Simulation summary

| compound | system | theory | remark | log10 of the rate constant for desorption in s⁻¹ at 200 °C | log10 of the rate constant for desorption in s⁻¹ at 300 °C | log10 of the rate constant for desorption in s⁻¹ at 400 °C |
|---|---|---|---|---|---|---|
| AlHCl₂ surface species on a NiAl(100) slab with aluminum termination | - | detailed balance with unit sticking on r²SCAN+rVV10//rev-vdW-DF2 | the same calculation in rev-vdW-DF2 missed its lab check on binding energies | -11.8 | -6.8 | -3.4 |
| Al(acac)(CH3)2 adsorbed on Cu(111) | acac: acetylacetonate | detailed balance with unit sticking on optB88-vdW//rev-vdW-DF2 | the same calculation in rev-vdW-DF2 missed its lab check on binding energies | 7.9 | 9.5 | 10.5 |
| HfF₄ on Hf/N-terminated HfN(100) | - | detailed balance with unit sticking on RPBE//rev-vdW-DF2 | the same calculation in rev-vdW-DF2 missed its lab check on binding energies | -4.0 | -0.4 | 2.2 |
| Al(iPr-amd)Cl2 adsorbed on Al/Cu-terminated θ-CuAl2(101) | iPr-amd: N,N'-diisopropylacetamidinate | detailed balance with unit sticking on rev-vdW-DF2 | this method missed its lab check on binding energies | 8.3 | 10.2 | 11.6 |
| CH₃CH₂CH₂N(CH₃)CH₃ on the Ni/Si-terminated NiSi(010) surface (b < a < c setting) | - | detailed balance with unit sticking on optB88-vdW//rev-vdW-DF2 | the same calculation in rev-vdW-DF2 missed its lab check on binding energies | 4.6 | 6.9 | 8.5 |
| HMe-amd adsorbed on Al-terminated Ni2Al3(10-11) | HMe-amd: N,N'-dimethylacetamidine | detailed balance with unit sticking on rev-vdW-DF2 | this method missed its lab check on binding energies | -6.9 | -2.2 | 1.1 |
| Rh(100) with adsorbed BF₃ | - | detailed balance with unit sticking on rev-vdW-DF2 | this method missed its lab check on binding energies | 12.8 | 13.0 | 13.1 |
| AlH2(Me-amd) adsorbed on Al/Cu-terminated η2-CuAl(001) (axes b < c < a) | Me-amd: N,N'-dimethylacetamidinate | detailed balance with unit sticking on rev-vdW-DF2 | this method missed its lab check on binding energies | -3.6 | 0.7 | 3.7 |